| Crystal | Symmetry | Case | Method | Remark | Result |
|---|---|---|---|---|---|
| Ca<sub>8</sub>BiSbTe<sub>4</sub>Br<sub>2</sub> | C222 | - | PBEsol | - | lowest photon energy hν with α ≥ 10 μm⁻¹ 1.911 eV; spectral reflectance at 589 nm 32.16 %; index of refraction at 589 nm 3.435; k (589 nm) 0.764; index of refraction at 193 nm 1.402; k (193 nm) 1.835 |
| AuCu<sub>4</sub> | I4/mmm | (1 1 0) surface, 5.8 Å film | LDA | - | N(E) within ~0.2 eV of E<sub>F</sub> 0.346 states/eV per atom |
| Pd<sub>6</sub>Cu<sub>2</sub>B | Fm-3m | - | LDA | doubtful | N(E) within ~0.4 eV of E<sub>F</sub> 0.659 states/eV per atom |
| La<sub>2</sub>NiAl<sub>4</sub>Ge<sub>2</sub> | I4/mmm | point defect Y<sub>La</sub>, 1 in 8 | r²SCAN+rVV10 | - | substitution energy E<sub>sub</sub> -0.09 eV |
| LaAuAs | - | (11-20)-oriented film, about 9 Å thick (on the ordered crystal's own axes) | HISS | - | work function 4.24 eV |
| ordered Ba<sub>0.5</sub>Ca<sub>0.5</sub>PtGa | P-3m1 | neutral point defect Ca<sub>Ga</sub>, 24-atom cell | r2SCAN | - | average outward movement of the atoms coordinating the defect site 0.193 Å; displacement d<sub>max</sub> of the most displaced host atom 0.364 Å |
| Ti2Pt3Zn | C2/m | (100) surface, 8.2 Å film | r²SCAN+rVV10 | - | magnetization M 0.10 Bohr magnetons per atom |
| Sc<sub>5</sub>Pt<sub>4</sub>Sn | P4/mmm | (1 0 1) surface, 12.8 Å film | LDA | - | work function 3.55 eV |
| MnFePd3Ni3 | P4mm | - | r2SCAN | - | N(E) within ~0.4 eV of E<sub>F</sub> 0.550 states/eV per atom; spin polarization around the Fermi energy -46.27 %; largest local spin magnetic moment μ<sub>spin</sub> 3.952 Bohr magnetons |
| La6AlSb2 | P-62m | (10-10) surface, 22.0 Å film | optB88-vdW | - | calculated energy gap 0.00 eV |
| Zn<sub>3</sub>Se<sub>2</sub>Te | P3m1 | neutral point defect Te<sub>i</sub>, 48-atom cell, from the pure elements | SevenNet-l3i5 (machine-learned potential) | - | formation energy E<sub>f</sub> 2.40 eV |
| BaAgAlGe2 | I-4m2 | neutral Al-on-Ag antisite, 25-atom cell | MGGAC | - | N(E) within ~0.4 eV of E<sub>F</sub> 0.307 states/eV per atom |
| Rb<sub>2</sub>NaInI<sub>4</sub> | P2/m | point defect Br<sub>I</sub> (next to 2 In, 1 Na and 3 Rb), 1 in 16 | r²SCAN0 | - | calculated largest energy gap near the Fermi level 4.357 eV; calculated E<sub>LUMO</sub> − E<sub>HOMO</sub> 4.357 eV |
| Ni5As2 | C2/c | neutral Ni vacancy (13-fold site), 28-atom cell | mBEEF | - | N(E) within ~0.4 eV of E<sub>F</sub> 0.634 states/eV per atom |
| Ru<sub>5</sub>CuAl<sub>6</sub> | Immm | neutral point defect N<sub>i</sub>, 24-atom cell | PBEsol | - | N(E) within ~0.4 eV of E<sub>F</sub> 0.403 states/eV per atom |
| ZrTi2V6Mn3 | Immm | - | mBEEF | - | N(E) within ~0.4 eV of E<sub>F</sub> 0.965 states/eV per atom; alloy formation enthalpy from the Immm parent compounds TiV<sub>2</sub>Mn and ZrV<sub>2</sub>Mn 0.434 meV per atom |